Compound	Space group	Functional	Result
ordered Sc0.5Ga0.5N	Pmc2_1, No. 26	PET-MAD-S 1.6 (machine-learned potential)	average κL at 300 K 42.47 W/(m K); lattice thermal conductivity (κxx + κyy + κzz)/3 at 300 K with one isotope per element 43.45 W/(m K)
cesium scandium cadmium bromide CsScCdBr6	P312, No. 149	PBEsol	atomic volume 37.8 Å³/atom